| crystal | space group | functional | cell volume per atom [Å^3/atom] |
|---|---|---|---|
| In₄Pt₄Sc₃ | Immm | r²SCAN | 19.7 |
| C₂₀H₁₅OPS₂ | P1̄ | r²SCAN+rVV10 | 10.4 |